Calculated properties

With r²SCAN+rVV10, we obtain for AgBiS2 (space group P-3m1, No. 164) a ΔE_f of -0.3 eV per atom. Experimentally, AgBiS2 (phase not stated) has a formation enthalpy of -118.6 kJ/mol (298 K, EMF).

With r2SCAN, we obtain for Hg2Nb8N7(0001) surface (space group P-3m1, No. 164) a work function of 4.8 eV.

Calculations on Fe3Si(110) surface (space group Fm-3m, No. 225) with RPBE yield a RPBE adsorption energy of H of -0.68 eV, a ΔE_OH* (RPBE) of -0.57 eV and a RPBE adsorption energy difference ΔE_H − ΔE_OH of -0.12 eV.

Calculations on NiCr2O7 (space group C2/c) with r²SCAN+U yield a computed band-gap energy of 2.3 eV.